Computed values

With r2SCAN meta-GGA, we obtain for the (11-20) surface of Y2BiTe [R-3m] (6.6 Å film) an electron work function of 3.35 eV.

Calculations on a neutral Se interstitial in Sn2SSe2Te [C2/m] (24-atom cell, from the pure elements) with DFT-LDA yield an E_form of -0.24 eV.

Calculations on a (100)-oriented surface of ordered Hg0.5Zn0.5Te [Pna21] (3.8 Å slab) with HISS yield a theoretical lowest direct band-gap energy E_dir of 2.476 eV.

With HSE06 hybrid DFT, we obtain for Sc at the In position (Sc_In) in In2GeSiO7 [Cm] (1 out of 6) (remark: doubtful: it includes the strain energy of another functional's geometry) a substitutional energy of -5.35 eV.

Calculations on a (110)-oriented surface of Co2TiSc [Fm-3m] (6.4 Å slab) with DFT-LDA yield a net magnetic moment μ of 0.00 μB per atom.

With BLYP, we obtain for a neutral missing Sb atom (v_Sb) in GaIn3As3Sb [Pmm2] (32-atom supercell, referenced to the pure elements) (remark: doubtful: it includes the strain energy of another functional's geometry) an E_form of 0.77 eV.

With HSE06 hybrid DFT, we obtain for S at the O position (S_O) in TlNa2PO4 [I-42m] (1 out of 16) (remark: doubtful: it includes the strain energy of another functional's geometry) a substitutional energy of 2.71 eV.

With DFT (PBEsol), we obtain for ordered Zn0.25Cd0.75O2 [R-3] a crystallographic density Dx of 6.267 g/cm³, a mean nearest-neighbor separation of 1.739 Å, a cell length a of 7.398 Å, a c lattice constant of 8.899 Å, a mean Zn–neighbor distance (6 nearest neighbors) of 2.143 Å and a mean Cd–neighbor distance (6 nearest neighbors) of 2.295 Å.

With HSE06 hybrid DFT, we obtain for a (100)-oriented surface of Ni3Co [Imm2] (3.7 Å slab) (remark: doubtful: the run may have ended in a false, metastable or unconverged electronic or spin state) a net magnetic moment μ of 1.20 μB per atom.

With WC, we obtain for a (001)-oriented surface of TiHfGe [I4/mmm] (22.1 Å slab) (remark: doubtful: it includes the strain energy of another functional's geometry) an E_surf of 1.91 J/m^2.

Calculations on GaInPd4Nb2 [Pmmm] with DFT (PBEsol) yield a N(E) within ~0.4 eV of EF of 0.644 states/eV per atom.

With PET-MAD-S 1.6 (machine-learned potential), we obtain for IrWZrHf [F-43m] a volume of 17.9 Å³/atom.